Q: What does DFT (r2SCAN) give for Au substituting for Co (10-fold site) in NiCo2Ge2 (Pmma) (1 in 12)?
A: The density of states within about 0.4 eV of the Fermi level is 0.540 states/eV per atom, the spin polarisation near the Fermi level is -8.55 % and the largest spin moment on one atom is 0.646 μB.

Task: estimate the hybrid DFT (HSE06) result for a (100)-oriented surface of Pt4CuSn (C2/m, monoclinic) (8.8 Å thick film).
Answer: density of states within about 0.2 eV of the Fermi level 0.385 states/eV per atom

Task: estimate the DFT-PBEsol result for a neutral Ni antisite on the Hf site (Ni(Hf)) in HfRh4NiZn2 (P4/mmm, tetragonal) (pure-element reservoirs, 32-atom supercell).
Answer: defect formation energy 3.13 eV

Q: What does rev-vdW-DF2 give for Mg4AlNbO8 (F-43m, cubic)?
A: The calculated widest gap near the Fermi level is 3.632 eV and the calculated gap between filled and empty levels is 3.632 eV.

Q: What does hybrid DFT (HSE06) give for Zr2ZnO (Cmcm, orthorhombic)?
A: The volume is 15.4 Å³/atom.

Q: What does BEEF-vdW give for a (10-10)-oriented surface of ZnSnF6 (R-3, rhombohedral) (7.6 Å thick film)?
A: The calculated band gap is 2.24 eV.

Q: What does DFT-PBEsol give for Nb on the W site (Nb(W)) in W3Ru (Pm-3n, cubic) (substituted fraction x = 1/24)?
A: The substitution energy is -0.42 eV.

Task: estimate the hybrid DFT (HSE06) result for BaZnSe2 (P42/m, tetragonal).
Answer: energy of formation -1.48 eV/atom

Q: What does PBEsol+SOC give for a (100)-oriented surface of UOS (P4/nmm, tetragonal) (3.7 Å thick film) (remark: doubtful: differences from other cells or methods may come from unequal k-meshes, smearings or other settings)?
A: The density of states within about 0.2 eV of the Fermi level is 1.703 states/eV per atom, the largest spin moment on one atom is 1.620 μB and the largest orbital moment on one atom, in size is 2.253 μB.

Task: estimate the hybrid DFT (HSE06) result for the (11-20) surface of LaNiCu2 (R3m) (6.2 Å film).
Answer: density of states within about 0.2 eV of the Fermi level 0.368 states/eV per atom

Task: estimate the DFT-PBEsol result for a neutral Se vacancy defect (Vac(Se)) (site 1 of 2) in Pb8Se3Te5 (P-4m2, tetragonal) (pure-element reservoirs, 32-atom supercell).
Answer: defect formation energy 2.29 eV

Q: What does GAM give for a (100)-oriented surface of YCuAs2 (I4/mmm, tetragonal) (3.9 Å thick film)?
A: The density of states within about 0.2 eV of the Fermi level is 0.284 states/eV per atom.

Q: What does DFT-PBEsol give for the neutral C interstitial (C(i)) in Y8Ge5Te (I-4, tetragonal) (pure-element reservoirs, 28-atom supercell)?
A: The defect formation energy is 1.08 eV.

Task: estimate the DFT (r2SCAN) result for Ru substituting for Sn in fluorite-type PtSn2 (Fm-3m) (1 in 16).
Answer: lattice constant a 6.432 Å, mean distance from the doped site to its 4 nearest neighbours 2.814 Å and change in volume per atom -2.261 %

Q: What does DFT-PBEsol give for a (101)-oriented surface of AgCu9 (P4/mmm, tetragonal) (10.2 Å thick film)?
A: The calculated band gap is 0.00 eV.

Task: estimate the MS-PBEl result for a (110)-oriented surface of ThNiSi (I41md, tetragonal) (10.0 Å thick film).
Answer: work function 3.39 eV

Task: estimate the DFT-PBEsol result for a (001)-oriented surface of RbZnI3 (C2/m, monoclinic) (11.7 Å thick film).
Answer: electron affinity 2.50 eV

Q: What does WC give for Fe3Al (Fm-3m, cubic)?
A: The density of states within about 0.4 eV of the Fermi level is 1.049 states/eV per atom, the spin polarisation near the Fermi level is -31.25 % and the largest spin moment on one atom is 2.341 μB.
When it is measured, the ordered moment is 1.46 μB (D03, for Fe, 298 K, A site, neutron diffraction).

Task: estimate the DFT (LDA) result for a (11-20)-oriented surface of LiTl2GaF6 (P-3m1, trigonal) (8.8 Å thick film).
Answer: electron affinity 2.77 eV

Q: What does DFT-PBEsol give for Y on the Er site (Y(Er)) in ErAuCu4 (F-43m, cubic) (substituted fraction x = 1/4)?
A: The lattice constant a is 7.007 Å, the mean distance from the doped site to its 16 nearest neighbours is 2.942 Å and the change in volume per atom is 0.163 %.

Q: What does PET-OMAD-S (machine-learned potential) give for Sc4GaAlN2 (P-6m2, hexagonal)?
A: The elastic constant C44 is 66.62 GPa, the Poisson's ratio (Hill average) is 0.226, the longitudinal speed of sound in a polycrystal is 6.933 km/s, the transverse speed of sound in a polycrystal is 4.124 km/s and the elastic Debye temperature is 544.5 K.

Task: estimate the hybrid DFT (HSE06) result for Cl on the F site (Cl(F)) in Rb2ZrF6 (P-3m1, trigonal) (substituted fraction x = 1/18).
Answer: substitution energy 2.33 eV

Q: What does SevenNet-l3i5 (machine-learned potential) give for Mo2GaC (R3m, rhombohedral) (remark: without LO-TO splitting)?
A: The top optical phonon is 510 cm-1.

Q: What does AM05 give for Ta2V4RhNi (Pm, monoclinic) (remark: doubtful: it includes the strain energy of another functional's geometry)?
A: The energy of formation is -0.19 eV/atom.

Task: estimate the HISS+SOC result for a (010)-oriented surface of Pb3Sn2S2Te3 (Cm, monoclinic) (4.4 Å thick film).
Answer: calculated band gap 1.57 eV

Task: estimate the r2SCAN+D3(BJ)-ATM result for a (11-20)-oriented surface of RbK5P2 (P3m1, trigonal) (14.1 Å thick film).
Answer: calculated band gap 0.26 eV

Task: estimate the DFT-PBEsol result for a neutral Na vacancy (site 2 of 2) in Na2BiInSe4 (P2/m) (32-atom cell).
Answer: calculated widest gap near the Fermi level 0.531 eV and calculated gap between filled and empty levels 0.000 eV

Task: estimate the hybrid DFT (HSE06) result for Cd on the Zn site (Cd(Zn)) in hexagonal ZnTiO3 (substituted fraction x = 1/8).
Answer: calculated widest gap near the Fermi level 4.835 eV and calculated gap between filled and empty levels 4.835 eV
Experiment gives undoped ZnTiO3 (R-3) a band gap of 3.1 eV.

Q: What does SCAN give for CaCuP (P63/mmc, hexagonal) (remark: doubtful: the average over energy may be far from the value at the Fermi level itself, and can even change the other way)?
A: The density of states within about 0.4 eV of the Fermi level is 0.169 states/eV per atom.

Q: What does MACE-MPA-0 (machine-learned potential) give for Sr2Ni3 (P-3m1)?
A: The shear modulus (Hill average) is 22.08 GPa, the Young's modulus (Hill average) is 58.10 GPa, the elastic constant C11 is 128.3 GPa, the elastic constant C12 is 45.82 GPa, the elastic constant C13 is 15.52 GPa and the elastic constant C33 is 83.15 GPa.

Task: estimate the r2SCAN+rVV10 result for Fe on the In site (Fe(In)) (9-fold site) in La5In3O (Fmmm, orthorhombic) (substituted fraction x = 1/12).
Answer: density of states within about 0.4 eV of the Fermi level 0.833 states/eV per atom

Q: What does DFT (r2SCAN) give for HfPtAl (P-62m, hexagonal)?
A: The volume is 17.3 Å³/atom.